Calculated properties

- Na4LiI5 [R-3m], neutral I vacancy (site 2 of 3), 30-atom cell, from the pure elements: hybrid DFT (HSE06) formation energy 3.7 eV